DFT results

Formula	Space group	Case	Method	Remark	H adsorption energy (RPBE) [eV]	OH adsorption energy using the revised PBE functional of Hammer, Hansen and Nørskov [eV]
intermetallic Tb2Cd7	P-3m1, trigonal	(0001) face	RPBE	relaxed again to a volume 8% larger than its try's	0.15	-0.16